Calculated properties

Formula  Symmetry  Case  Functional  Result  experiment
KAgZn3O4  Cm  -  SevenNet-0 (machine-learned potential)  E_f -1.2 eV atom⁻¹  -
SrSnO3  #221  at 10 GPa  HSE06  calculated E_gap 3.9 eV  SrSnO3 (perovskite, Pnma) at ambient pressure: optical gap 4.06 eV
Cu2InBS4  #82  -  HSE06  calculated E_gap 2.5 eV  -
TiRu3RhAl3  Amm2  -  PBEsol  lowest optical phonon frequency at Γ (imaginary shown as negative) 144.2 cm⁻¹; EPC constant λ 0.206; electronic mean free path at T = 300 K 13.56 nm  -